- a free-standing (112) film of 8 cation layers cut from tetragonal (P42/nmc) Hf0.5Zr0.5O2, indexed on a 3.6 × 3.6 × 5.2 Å cell, Hf and Zr in alternate planes, at -1.5% biaxial strain, bare: r2SCAN+rVV10 (remark: this method missed its lab check) interlayer relaxation between cation layers 7 and 8 relative to the bulk (numbered from the surface with the higher vacuum level) -14.1 %
- a free-standing (001) film of 8 cation layers cut from polar orthorhombic (Pca21) ZrO2, polar axis c, with 1 × (F⁻ added on the positive face and O replaced by F on the negative face) per 27 Å² cell: r2SCAN+rVV10 (remark: not checked against measurements) percentage change from bulk in the separation of cation layers 7 and 8 (labelled from the positively polarised face) -1.0 %
- free-standing (101) slab of polar orthorhombic (Pca21) HfO₂ with 8 cation layers, c as the polar axis, each termination takes up 3 HCl per cell of area 36 Å², terminations named for their as-cleaved polarity: r2SCAN+rVV10 (remark: not checked against measurements; the film left that phase as it relaxed, and what it became depends on the search) percentage change from bulk in the separation of cation layers 7 and 8 (labelled from the positively polarised face) 6.7 %